Q: What does r2SCAN give for U$_2$C$_3$N (#12)?
A: The magnetic moment is 0.00 μB per atom.